Simulation summary

DFT (r2SCAN) run on Sc4Ni3Cu2 [C2/m, monoclinic] finished: occupation n_3d per Sc atom = 2.0, scandium 3d band centre (filled states only, Fermi level at zero) = -2.02 eV, occupation n_3d per Ni atom = 8.9, nickel 3d band centre (filled states only, Fermi level at zero) = -1.95 eV, occupation n_3d per Cu atom = 9.7, copper 3d band centre (filled states only, Fermi level at zero) = -3.28 eV
r²SCAN+rVV10 run on C8H7N3O3S [P-1, triclinic] finished: occupation n_2p per C atom = 2.5, normalized first moment of the occupied C 2p projected density of states about the VBM = -5.30 eV, occupation n_1s per H atom = 0.7, normalized first moment of the occupied H 1s projected density of states about the VBM = -4.98 eV, occupation n_2p per O atom = 4.4, normalized first moment of the occupied O 2p projected density of states about the VBM = -3.70 eV
DFT (r2SCAN) run on Y8CoGa3 [P63mc, hexagonal] finished: occupation n_4d per Y atom = 2.0, yttrium 4d band centre (filled states only, Fermi level at zero) = -1.55 eV, occupation n_3d per Co atom = 7.8, cobalt 3d band centre (filled states only, Fermi level at zero) = -1.78 eV, occupation n_4s per Ga atom = 1.2, gallium 4s band centre (filled states only, Fermi level at zero) = -6.34 eV
r²SCAN+rVV10 run on Pa2O2Se2S [R-3m, rhombohedral] finished: occupation n_4p per Se atom = 4.2, normalized first moment of the occupied Se 4p projected density of states about the VBM = -1.67 eV, occupation n_3p per S atom = 4.5, normalized first moment of the occupied S 3p projected density of states about the VBM = -2.58 eV
DFT (r2SCAN) run on Nb3NiSi3 [C2/m, monoclinic] finished: occupation n_4d per Nb atom = 4.4, niobium 4d band centre (filled states only, Fermi level at zero) = -2.88 eV, occupation n_3d per Ni atom = 8.9, nickel 3d band centre (filled states only, Fermi level at zero) = -2.87 eV, occupation n_3p per Si atom = 2.8, silicon 3p band centre (filled states only, Fermi level at zero) = -4.46 eV
DFT (r2SCAN) run on RhPt3Sn2 [Pmc21, orthorhombic] finished: occupation n_4d per Rh atom = 8.5, rhodium 4d band centre (filled states only, Fermi level at zero) = -2.24 eV, occupation n_5d per Pt atom = 9.1, platinum 5d band centre (filled states only, Fermi level at zero) = -3.47 eV, occupation n_5s per Sn atom = 1.3, tin 5s band centre (filled states only, Fermi level at zero) = -8.57 eV
r²SCAN+rVV10 run on C5H8N6O [P-1, triclinic] finished: occupation n_2p per C atom = 2.2, normalized first moment of the occupied C 2p projected density of states about the VBM = -6.14 eV, occupation n_1s per H atom = 0.5, normalized first moment of the occupied H 1s projected density of states about the VBM = -7.80 eV, occupation n_2p per O atom = 5.0, normalized first moment of the occupied O 2p projected density of states about the VBM = -4.72 eV
DFT (r2SCAN) run on Ag2Au5 [C2/c, monoclinic] finished: occupation n_4d per Ag atom = 9.9, silver 4d band centre (filled states only, Fermi level at zero) = -4.58 eV, occupation n_5d per Au atom = 9.8, gold 5d band centre (filled states only, Fermi level at zero) = -4.25 eV
DFT (r2SCAN) run on LaCo2Al5 [Immm, orthorhombic] finished: occupation n_3p per Al atom = 2.2, aluminum 3p band centre (filled states only, Fermi level at zero) = -3.33 eV
DFT (r2SCAN) run on Mo3Mn8Ir [P3m1, trigonal] finished: occupation n_4d per Mo atom = 5.4, molybdenum 4d band centre (filled states only, Fermi level at zero) = -2.38 eV, occupation n_3d per Mn atom = 5.7, manganese 3d band centre (filled states only, Fermi level at zero) = -2.80 eV, occupation n_5d per Ir atom = 8.0, iridium 5d band centre (filled states only, Fermi level at zero) = -3.32 eV
DFT (r2SCAN) run on ScRu2Si [Fm-3m, cubic] finished: occupation n_3d per Sc atom = 1.9, scandium 3d band centre (filled states only, Fermi level at zero) = -2.30 eV, occupation n_4d per Ru atom = 7.5, ruthenium 4d band centre (filled states only, Fermi level at zero) = -2.02 eV, occupation n_3p per Si atom = 2.7, silicon 3p band centre (filled states only, Fermi level at zero) = -3.82 eV
r²SCAN+rVV10 run on RhVSe4 [Cm, monoclinic] finished: occupation n_4d per Rh atom = 7.9, rhodium 4d band centre (filled states only, Fermi level at zero) = -3.36 eV, occupation n_3d per V atom = 3.8, vanadium 3d band centre (filled states only, Fermi level at zero) = -2.65 eV, occupation n_4p per Se atom = 4.3, selenium 4p band centre (filled states only, Fermi level at zero) = -3.51 eV
DFT (r2SCAN) run on TaNiPt [Ama2, orthorhombic] finished: occupation n_5d per Ta atom = 3.9, tantalum 5d band centre (filled states only, Fermi level at zero) = -3.40 eV, occupation n_3d per Ni atom = 8.8, nickel 3d band centre (filled states only, Fermi level at zero) = -1.95 eV, occupation n_5d per Pt atom = 8.8, platinum 5d band centre (filled states only, Fermi level at zero) = -4.27 eV
DFT (r2SCAN) run on La4CeN5 [I4, tetragonal] finished: occupation n_5d per La atom = 1.4, lanthanum 5d band centre (filled states only, Fermi level at zero) = -2.51 eV, occupation n_4f per La atom = 0.2, lanthanum 4f band centre (filled states only, Fermi level at zero) = -2.22 eV, occupation n_5d per Ce atom = 1.6, cerium 5d band centre (filled states only, Fermi level at zero) = -2.71 eV
DFT (r2SCAN) run on Ba6Sr3Mg [P21/m, monoclinic] finished: occupation n_5p per Ba atom = 6.0, barium 5p band centre (filled states only, Fermi level at zero) = -14.63 eV
DFT (r2SCAN) run on Ca3La2Si4 [Pnma, orthorhombic] finished: occupation n_5d per La atom = 2.1, normalized first moment of the occupied La 5d projected density of states about the VBM = -1.99 eV, occupation n_4f per La atom = 0.2, normalized first moment of the occupied La 4f projected density of states about the VBM = -1.22 eV, occupation n_3p per Si atom = 3.5, normalized first moment of the occupied Si 3p projected density of states about the VBM = -1.79 eV
DFT (r2SCAN) run on TiBiSb [Ima2, orthorhombic] finished: occupation n_5s per Sb atom = 1.7, antimony 5s band centre (filled states only, Fermi level at zero) = -9.50 eV, occupation n_5p per Sb atom = 3.5, antimony 5p band centre (filled states only, Fermi level at zero) = -3.20 eV
r²SCAN+rVV10 run on RhV2Te6 [C2/m] finished: occupation n_4d per Rh atom = 8.3, rhodium 4d band centre (filled states only, Fermi level at zero) = -3.08 eV, occupation n_3d per V atom = 3.9, vanadium 3d band centre (filled states only, Fermi level at zero) = -1.74 eV, occupation n_5s per Te atom = 1.9, tellurium 5s band centre (filled states only, Fermi level at zero) = -11.45 eV
DFT (r2SCAN) run on La2ZrZn [P4mm] finished: occupation n_3d per Zn atom = 9.9, zinc 3d band centre (filled states only, Fermi level at zero) = -7.25 eV
DFT (r2SCAN) run on MgIn2Ga2 [P4/mbm, tetragonal] finished: occupation n_4p per Ga atom = 2.3, gallium 4p band centre (filled states only, Fermi level at zero) = -3.44 eV
DFT (r2SCAN) run on La2Cu4Ga3Ge [P-4m2] finished: occupation n_4s per Ga atom = 1.3, gallium 4s band centre (filled states only, Fermi level at zero) = -6.32 eV, occupation n_4p per Ga atom = 2.4, gallium 4p band centre (filled states only, Fermi level at zero) = -2.41 eV, occupation n_4s per Ge atom = 1.4, germanium 4s band centre (filled states only, Fermi level at zero) = -8.61 eV
r²SCAN+U run on YCr2MoO6 [R3, rhombohedral] finished: occupation n_4d per Y atom = 1.2, normalized first moment of the occupied Y 4d projected density of states about the VBM = -4.28 eV, occupation n_3d per Cr atom = 4.1, normalized first moment of the occupied Cr 3d projected density of states about the VBM = -2.65 eV, occupation n_4d per Mo atom = 4.1, normalized first moment of the occupied Mo 4d projected density of states about the VBM = -2.51 eV
r²SCAN+rVV10 run on C10H11ClN3O4P [P-1, triclinic] finished: occupation n_2p per O atom = 4.6, normalized first moment of the occupied O 2p projected density of states about the VBM = -3.87 eV, occupation n_2p per N atom = 3.3, normalized first moment of the occupied N 2p projected density of states about the VBM = -5.94 eV, occupation n_3p per Cl atom = 5.1, normalized first moment of the occupied Cl 3p projected density of states about the VBM = -3.41 eV
DFT (r2SCAN) run on Ba4GdTc3O12 [C2/m, monoclinic] finished: occupation n_4d per Tc atom = 4.7, technetium 4d band centre (filled states only, Fermi level at zero) = -4.02 eV, occupation n_2p per O atom = 5.0, oxygen 2p band centre (filled states only, Fermi level at zero) = -3.67 eV
r²SCAN+rVV10 run on PbWO4I [C2/m] finished: occupation n_2p per O atom = 4.8, normalized first moment of the occupied O 2p projected density of states about the VBM = -2.63 eV, occupation n_5p per I atom = 4.9, normalized first moment of the occupied I 5p projected density of states about the VBM = -1.74 eV
DFT (r2SCAN) run on La3Rh2Zn2Si4 [Immm] finished: occupation n_5d per La atom = 2.1, lanthanum 5d band centre (filled states only, Fermi level at zero) = -2.64 eV, occupation n_4f per La atom = 0.2, lanthanum 4f band centre (filled states only, Fermi level at zero) = -1.62 eV, occupation n_4d per Rh atom = 8.4, rhodium 4d band centre (filled states only, Fermi level at zero) = -2.51 eV
DFT (r2SCAN) run on NbVNi2 [P4/mmm, tetragonal] finished: occupation n_4d per Nb atom = 4.5, niobium 4d band centre (filled states only, Fermi level at zero) = -2.62 eV, occupation n_3d per V atom = 3.9, vanadium 3d band centre (filled states only, Fermi level at zero) = -1.75 eV, occupation n_3d per Ni atom = 8.8, nickel 3d band centre (filled states only, Fermi level at zero) = -2.32 eV
r²SCAN+rVV10 run on SrCd2Br6·8H2O [P21212, orthorhombic] finished: occupation n_4d per Cd atom = 10, normalized first moment of the occupied Cd 4d projected density of states about the VBM = -6.90 eV, occupation n_2p per O atom = 5.0, normalized first moment of the occupied O 2p projected density of states about the VBM = -4.41 eV, occupation n_1s per H atom = 0.4, normalized first moment of the occupied H 1s projected density of states about the VBM = -7.30 eV
DFT (r2SCAN) run on Ag6Zn5Sn [P2/m, monoclinic] finished: occupation n_4d per Ag atom = 9.8, silver 4d band centre (filled states only, Fermi level at zero) = -5.43 eV, occupation n_3d per Zn atom = 10, zinc 3d band centre (filled states only, Fermi level at zero) = -7.89 eV, occupation n_5s per Sn atom = 1.7, tin 5s band centre (filled states only, Fermi level at zero) = -7.80 eV
r²SCAN+U run on Ag2NiCl4 [Cmmm, orthorhombic] finished: occupation n_4d per Ag atom = 9.9, normalized first moment of the occupied Ag 4d projected density of states about the VBM = -2.31 eV, occupation n_3d per Ni atom = 8.3, normalized first moment of the occupied Ni 3d projected density of states about the VBM = -4.53 eV, occupation n_3p per Cl atom = 5.6, normalized first moment of the occupied Cl 3p projected density of states about the VBM = -3.58 eV
DFT (r2SCAN) run on MgPtSbO6 [P-31c] finished: occupation n_2p per O atom = 5.0, oxygen 2p band centre (filled states only, Fermi level at zero) = -3.24 eV
DFT (r2SCAN) run on La3Ga5SiO14 [P3, trigonal] finished: occupation n_5d per La atom = 1.1, normalized first moment of the occupied La 5d projected density of states about the VBM = -2.39 eV, occupation n_4f per La atom = 0.2, normalized first moment of the occupied La 4f projected density of states about the VBM = -1.54 eV, occupation n_4s per Ga atom = 0.5, normalized first moment of the occupied Ga 4s projected density of states about the VBM = -5.10 eV